Calculated properties

Within harmonic transition-state theory on optB88-vdW//rev-vdW-DF2, the reaction MoCp(CO)2(NO)* → Mo(cyclo[CCHCHCHCH])(CO)2(NO)* + H* on Mo(321) (remark: the same calculation in rev-vdW-DF2 missed its lab check on barriers; it probably has a faster way to split) is found to have a log10 k<sub>f</sub>(200 °C) in s⁻¹ of 0.5, a log10 k<sub>f</sub>(300 °C) in s⁻¹ of 2.6, a log10 k<sub>f</sub>(400 °C) in s⁻¹ of 4.2, a lg(k<sub>rev</sub>/s⁻¹) at 300 °C, site-normalised, unit coverages of -2.2 and a log10 of the reactive uptake coefficient per gas-surface collision at T = 300 °C of 0.0.
acac* + O* → CH<sub>3</sub>C(O)CHC(CH<sub>2</sub>)O* + OH* on the Rh(211) surface (acac: acetylacetonate) was studied in harmonic transition-state theory on optB88-vdW//rev-vdW-DF2 (remark: the same calculation in rev-vdW-DF2 missed its lab check on barriers; a lower path, on which other bonds change too, may exist; the barrier may be too low, as DFT didn't follow the whole path), where its log10(k<sub>f</sub>/s⁻¹) at 200 °C, per site at unit coverages equals 2.7, its log10(k<sub>f</sub>/s⁻¹) at 300 °C, per site at unit coverages equals 4.2, its log10(k<sub>f</sub>/s⁻¹) at 400 °C, per site at unit coverages equals 5.2 and its lg(k<sub>rev</sub>/s⁻¹) at 300 °C, site-normalised, unit coverages equals 2.5.
Within harmonic transition-state theory on rev-vdW-DF2, the Ir(211) surface reaction between an adsorbed hfac ligand and H<sub>2</sub>O* that produces H(hfac)* and OH* (Hhfac: hexafluoroacetylacetone (enol), hfac: hexafluoroacetylacetonate) (remark: this method missed its lab check on barriers) is found to have a log10(k<sub>f</sub>/s⁻¹) at 200 °C, per site at unit coverages of 9.9, a log10(k<sub>f</sub>/s⁻¹) at 300 °C, per site at unit coverages of 10.1, a log10(k<sub>f</sub>/s⁻¹) at 400 °C, per site at unit coverages of 10.2 and a lg(k<sub>rev</sub>/s⁻¹) at 300 °C, site-normalised, unit coverages of 9.2.
CH<sub>3</sub>CH(CH<sub>3</sub>)OH* → CH<sub>3</sub>CH(CH<sub>2</sub>)OH* + H* on EtCp-precovered Ru(0001) (1.9 EtCp/nm²) (1.59 nm² cell) was studied in harmonic transition-state theory on r2SCAN+rVV10//rev-vdW-DF2 (remark: the same calculation in rev-vdW-DF2 missed its lab check on clean surfaces' barriers; may be too fast, as any rise to the separated fragments isn't counted), where its log10 k<sub>f</sub>(200 °C) in s⁻¹ equals 4.7, its log10 k<sub>f</sub>(300 °C) in s⁻¹ equals 6.0 and its log10 k<sub>f</sub>(400 °C) in s⁻¹ equals 6.9.
Within harmonic transition-state theory on RPBE//rev-vdW-DF2, Al(C<sub>2</sub>H<sub>5</sub>)<sub>2</sub>Br* → Al(C<sub>2</sub>H<sub>5</sub>)<sub>2</sub>* + Br* on Al/Sc-terminated Al<sub>3</sub>Sc(111) (remark: an earlier saddle may be higher; no saddle was found on the path) is found to have a log10 k<sub>f</sub>(200 °C) in s⁻¹ of 12.7, a log10 k<sub>f</sub>(300 °C) in s⁻¹ of 12.8, a log10 k<sub>f</sub>(400 °C) in s⁻¹ of 12.9, a lg(k<sub>rev</sub>/s⁻¹) at 300 °C, site-normalised, unit coverages of 11.2 and a log10 of the reactive uptake coefficient per gas-surface collision at T = 300 °C of -0.5.
Ti(NH<sub>2</sub>)F<sub>2</sub>* → Ti(NH)F<sub>2</sub>* + H* on N/Ti-terminated TiN(100) was studied in harmonic transition-state theory on optB88-vdW//rev-vdW-DF2 (remark: the same calculation in rev-vdW-DF2 missed its lab check on barriers), where its log10 k<sub>f</sub>(200 °C) in s⁻¹ equals 3.9, its log10 k<sub>f</sub>(300 °C) in s⁻¹ equals 5.4, its log10 k<sub>f</sub>(400 °C) in s⁻¹ equals 6.5 and its lg(k<sub>rev</sub>/s⁻¹) at 300 °C, site-normalised, unit coverages equals 6.9.
Within harmonic transition-state theory on r2SCAN+rVV10//rev-vdW-DF2, Si* + MoCl<sub>4</sub>* → SiCl* + MoCl<sub>3</sub>* on Si-terminated tetragonal MoSi<sub>2</sub>(112) (remark: the same calculation in rev-vdW-DF2 missed its lab check on barriers; the surface itself rearranges) is found to have a log10(k<sub>f</sub>/s⁻¹) at 200 °C, per site at unit coverages of 1.7, a log10(k<sub>f</sub>/s⁻¹) at 300 °C, per site at unit coverages of 3.5, a log10(k<sub>f</sub>/s⁻¹) at 400 °C, per site at unit coverages of 4.8 and a lg(k<sub>rev</sub>/s⁻¹) at 300 °C, site-normalised, unit coverages of -10.3.